First-principles data

Task: estimate the LDA+U result for CuSiO3 in Pmma (-3% uniaxial strain along [010]) (remark: not the ground state).
Answer: net moment 0.20 μB/atom

Q: What does PBEsol give for FeZn$_5$ in R32 (remark: not the ground state)?
A: The net moment is 0.23 μB/atom.